Computed values

Ta3V2C5, film, in (100) orientation,, film thickness ~9 Å, {211}-oriented with respect to the parent cubic axes by DFT-PBEsol -> density of states within about 0.2 eV of the Fermi level 0.382 states/eV per atom
ordered Hf0.4Zr0.6C (space group C2/m) by DFT-PBEsol -> formation energy -1.0 eV per atom
(010) PtGeTe surface (space group Pca21), thickness t = 12.6 Å by hybrid DFT (HSE06) -> calculated smallest direct gap 0.713 eV
Mo2Pd3 (space group I4/mmm), (110) surface, 5.8 Å film by MEAM (force field) -> surface energy 2.1 J/m²
SrPdF6 (space group R-3), O_F defect, site fraction 1/24 by DFT (r2SCAN) (remark: doubtful: it includes the strain energy of another functional's geometry) -> substitution energy 2.9 eV
ordered Cd0.125Zn0.875O (space group P3m1), Vac_Zn (q = 0) defect (site 3 of 7), 48 atoms/cell by EV93 (remark: doubtful: the moment doesn't fit the electron count, so bands are partly filled on this k-mesh) -> net spin moment of the cell 1.368 μB, largest spin moment on one atom 0.292 μB
VRuPtNi (space group Pmmm), Ti_V defect, site fraction 1/8 by r²SCAN+SOC (remark: doubtful: it includes the strain energy of another functional's geometry) -> substitution energy -1.2 eV
Li4CuNCl2 (space group Immm) by DFT-PBEsol -> lowest optical phonon at the zone centre (negative if imaginary) 105.4 cm⁻¹
Mg4La2IrCu (space group Amm2), Ir_Mg (q = 0) defect (next to 1 Cu, 2 Ir, 5 La and 4 Mg), 24-atom cell, chemical potentials of the pure elements by DFT (r2SCAN) -> formation energy 0.2 eV
Na3ErCl6 (space group P21/c), (010) surface, 7.3 Å film by DFT-PBEsol -> ionization potential 6.7 eV
(311) bcc Cr surface, thickness t = 6.4 Å by MS1 -> density of states within about 0.2 eV of the Fermi level 1.002 states/eV per atom
BeCu2I4 (space group I-42m) by r²SCAN+D3(BJ) -> calculated widest gap near the Fermi level 2.743 eV, calculated gap between filled and empty levels 2.743 eV